Simulation summary

Compound	Symmetry	Case	Method	Result
diamond cubic Si	#227	Ar_i migration, path: the lowest for long-range travel, charge 0	DFT-r2SCAN	activation energy for migration 1.19 eV
PdPb2	I4/mcm	r2SCAN structure	r²SCAN + spin-orbit coupling	average carrier speed at the Fermi level 6.79 ×10⁵ m/s